Computed values

Formula	Space group	Method	Result
LaAg4Zn intermetallic	F-43m	r2SCAN	real part of the relative permittivity at 633 nm -13; dielectric loss factor ε″ at 633 nm wavelength 21
K2UO2S2	C2/m	HSE06	calculated smallest direct gap 2.71 eV; calculated band-gap energy (incl. SOC) 2.33 eV; calculated spin-orbit-corrected direct band-gap energy 2.37 eV
Sr4SbNTe	Cmcm	r2SCAN+rVV10	electric field gradient (EFG) V_zz at antimony nuclei -7.06 ×10²¹ V/m²; EFG asymmetry (Sb) 0.12; unsigned quadrupole coupling constant (QCC) of Sb 92.6 MHz; position of the highest-frequency peak in the antimony NQR spectrum 27.7 MHz; electric field gradient (EFG) V_zz at nitrogen nuclei 2.13 ×10²¹ V/m²; EFG asymmetry (N) 0.05
Rb6Mn3Cl14	P3	r2SCAN+U+rVV10 shifted to the HSE06 gap	long-wavelength refractive index 1.71; electronic dielectric constant 2.93; refractive index at 589 nm 1.71; long-wavelength birefringence 0.025; birefringence (λ = 589 nm) 0.007; E_onset (direct absorption, α = 1/μm) 1.29 eV
MgInAlO4	P4122	r2SCAN	E_above_hull 77 meV per atom; cohesive energy per atom 5.36 eV atom⁻¹; density 5.04 g/cc
nickel rhodium antimonide (Ni2RhSb)	C2/m	r2SCAN	ΔH_f -0.16 eV atom⁻¹
SrPtBi3 intermetallic	Pmn21	r2SCAN+rVV10	ħω_p 3.55 eV; root mean square (RMS) electron velocity on the Fermi surface 5.62 ×10⁵ m/s; λ × ρ_0 24.7 ×10⁻¹⁶ Ω m²; lowest free-carrier plasma energy 3.30 eV; plasma frequency along the direction where it is highest 3.77 eV; resistivity–mean free path product along the best axis 23.7 ×10⁻¹⁶ Ω m²
Rh2SiAs	Pmc21	r2SCAN	abs. cross section per particle volume (small sphere in water, 400–700 nm) 9.8 μm²/μm³; abs. cross section per particle volume (small sphere in water, 700–1350 nm) 3.2 μm²/μm³
indium molybdenum sulfide (InMoS2)	P63/mmc	r2SCAN+rVV10	abs. cross section per particle volume (small sphere in water, 400–700 nm) 13 μm²/μm³; abs. cross section per particle volume (small sphere in water, 700–1350 nm) 11 μm²/μm³
LaAuO3	P21/m	r2SCAN	electron m* (∥ b) 1.8 m0; m_e*[100] 2.0 m0; electron effective mass perpendicular to the ab plane 46 m0
Cu2TeBr	P4mm	r2SCAN+rVV10	abs. cross section per particle volume (small sphere in water, 400–700 nm) 16 μm²/μm³; abs. cross section per particle volume (small sphere in water, 700–1350 nm) 17 μm²/μm³
NaSr4Sb3O12	P21/c	r2SCAN	CB effective mass m_e* at 7° from the a* direction 0.46 m0; electron m* (∥ b) 0.51 m0; effective mass m_n* for electrons 7° away from the c axis 0.54 m0
zirconium iron boride (ZrFeB4)	Cmmm	r2SCAN	ΔH_f -0.64 eV atom⁻¹
glaserite-type Na3Fe(PO4)2	-	r2SCAN+U	electron DOS effective mass 25 m0; N_C (300 K) 3.1e+21 cm⁻³; separation between the lowest conduction band and the next one of the same spin 0.00 eV; valence-band hole effective mass 12 m0; effective hole mass for density of states calculations 11 m0; N_v at 300 K 8.8e+20 cm⁻³
MgTi2CrIr2Al2	P-4m2	r2SCAN	shear elastic modulus 98.2 GPa; tensile modulus 248 GPa; Poisson's ratio (μ) 0.26; density 8.72 g/cc; incompressibility K 176 GPa; A^U 0.78
V2FeRuAs2	Pm	r2SCAN	electron effective mass along a direction 23° from [101] 0.57 m0; conduction-band effective mass normal to that direction 0.56 m0